Simulation summary

r2SCAN+rVV10 run on iridium (100) surface, bare before adsorption, with 13.6 × 10¹⁴ I atoms/cm² adsorbed, cell area 1.18 nm² (remark: a rebuilt layer, which a real surface needn't reach; from a provisional projection) finished: mean I-Ir ICOHP (added I bonded to 1 Ir) = -2.54 eV, mean I-Ir bond order ICOBI (added I bonded to 1 Ir) = 0.51